{"formula": "amorphous mixed oxide of indium, gallium and zinc in the atomic proportions 1:4:1", "case": "Ga atom (bonded to 4 O; 3.58 Å from the defect) at an O vacancy holding one H (charge +1; as H on metal; the missing O was bonded to 3 Ga; nearest metals Ga at 1.7 Å, Ga at 1.9 Å, Ga at 2.4 Å, Ga at 3.6 Å and Ga at 3.8 Å)", "xc": "r²SCAN", "remark": "not checked against measurements; a learned potential made the glass; without the cell's charged background, about 0.2 eV higher per unit of positive charge; with the core hole its sign may differ", "initial-state Ga 1s core-level binding energy shift relative to the Ga average in the defect-free film [eV]": 0.20, "initial-state chemical shift of the Ga 1s XPS binding energy from the same atom's defect-free value [eV]": 0.28}
{"formula": "amorphous In-Zn mixed oxide with a molar In-to-Zn ratio of 1:2", "case": "O atom (bonded to 1 In and 3 Zn; 3.39 Å from the defect) at an O vacancy with one H 3.9 Å away (charge -1; as H on metal; the missing O was bonded to 1 In and 3 Zn; the metals nearest to the vacant site are In at 1.7 Å, Zn at 1.8 Å, In at 2.4 Å, In at 2.5 Å and Zn at 3.2 Å)", "xc": "HSE06 on r2SCAN geometries", "remark": "such values missed their lab check; a learned potential made the glass; it may ionize in a larger cell; metals trap two of the electrons, and in HSE06 such forms are almost never as stable as charge +1; includes a lasting rearrangement of the glass", "¹⁷O quadrupole coupling C_Q (eQV_zz/h) [MHz]": 2.66}
{"formula": "additional strontium atom in the amorphous Si2N2O matrix", "case": "E_F = E_CBM − E_g/2", "xc": "PBEsol on r2SCAN geometries", "remark": "not checked against measurements; a learned potential made the glass; no lower charge was tried; the guest binds to a flaw of the glass in some cells", "thermodynamically stable charge state [e]": 0.00}
{"formula": "alpha-quartz SiO2", "sg": "P3221", "case": "B on Si's site next to interstitial Na, charge -1, spin 1/2, about C1 symmetry", "xc": "DD-PBE0 on HSE06 geometries", "remark": "this charge is never the stable one", "summed spin population Σρ(B) [electrons]": 0.00, "summed spin population Σρ(Na) [electrons]": 0.00, "summed spin population Σρ(O) [electrons]": 0.45, "summed spin population Σρ(Si) [electrons]": 0.55}
{"formula": "interstitial H in the Cu(111) subsurface", "case": "H in its lowest-energy position at 2.15–4.3 Å depth, 2.0 atoms nm⁻²", "xc": "BEEF-vdW on rescaled rev-vdW-DF2 geometries", "dissolution energy of hydrogen (reference: 0.5 H2 gas, negative means exothermic) [eV]": 0.67}
{"formula": "HCOOH adsorbed on Ru(0001) precovered with 1.3 hfac per nm²", "case": "1.59 nm² cell, hfac: hexafluoroacetylacetonate", "xc": "RPBE//rev-vdW-DF2", "remark": "the same calculation in rev-vdW-DF2 missed its lab check on clean surfaces; an adsorbed state may be short-lived", "adsorbate binding energy (negative = attractive) [eV]": -0.29}
{"formula": "the reaction SiBr3N(CH3)2* → SiBr2N(CH3)2* + Br* on Mo/Si-terminated tetragonal MoSi2(110)", "xc": "r2SCAN+rVV10//rev-vdW-DF2", "remark": "the same calculation in rev-vdW-DF2 missed its lab check; an adsorbate has partly split; further bonds break past the saddle", "activation energy from the adsorbed reactant [eV]": 0.14}
{"formula": "clean (110) facet of RuAl", "case": "ordered monolayer of the thiol C11H25NS (R-SH → RS* + ½ H2, R = 11-aminoundecyl), 1-molecule cell, 3.99 molecules/nm²", "xc": "optB88-vdW on rev-vdW-DF2 geometries", "remark": "not checked against measurements; r2SCAN+rVV10's magnetism here may be an artefact", "energy change per molecule on reaction of the gas with the uncoated surface (negative if energy is released) [eV]": -3.44}
{"formula": "MgCl2 bulk phase", "sg": "R-3m", "case": "etch reaction MgCl2(s) + CH3COOH(g) → MgCl(CH3COO)(g) + HCl(g)", "xc": "r2SCAN+rVV10", "overall reaction energy, normalized per atom removed [eV]": 2.43}
{"formula": "NiCl2_ads + H_ads → NiCl_ads + HCl_ads on mixed Ni/Si-terminated NiSi(111) pre-covered with 2.6 H per nm²", "case": "A = 1.16 nm²", "xc": "r2SCAN+rVV10//rev-vdW-DF2", "remark": "the same calculation in rev-vdW-DF2 missed its lab check on clean surfaces' barriers; the layer rearranges into a higher form than its reference, and a lower one may exist; it may split as it lands; the barrier may be too low, as DFT didn't follow the whole path", "activation barrier from reactants adsorbed at infinite separation [eV]": 1.36}
{"formula": "vapor-phase conversion of TaHCl4 and SiH4 into TaH2Cl3 and SiH3Cl by exchange of ligands", "xc": "transition-state theory with Eckart tunneling on PW6B95-D3(BJ)//ωB97X-D3(BJ)", "remark": "not checked against measurements", "log10 k at 100 °C (high-pressure limit, k in cm³ molecule⁻¹ s⁻¹)": -25.5, "log10 k at 200 °C (high-pressure limit, k in cm³ molecule⁻¹ s⁻¹)": -23.0, "log10 k at 300 °C (high-pressure limit, k in cm³ molecule⁻¹ s⁻¹)": -21.3, "log10 k at 400 °C (high-pressure limit, k in cm³ molecule⁻¹ s⁻¹)": -20.1}
{"formula": "bare (100) face of MgO", "case": "O atom (bonded to C; O-C 1.15 Å) of intact adsorbed Mo(CO)6, areal coverage of 0.71 per square nanometer", "xc": "r2SCAN ΔSCF on r2SCAN+rVV10 geometries", "remark": "its lab check passed, but had no case like this; a bond of the surface opens", "BE(O 1s) relative to E_vac of the surface prior to adsorption (single-line experimental calibration) [eV]": 537.32, "XPS chemical shift of O 1s from the substrate component [eV]": 3.45, "initial-state contribution to the O 1s core-level shift relative to the substrate peak [eV]": 3.55, "final-state component of the O 1s CLS (referenced to the substrate line) [eV]": -0.10}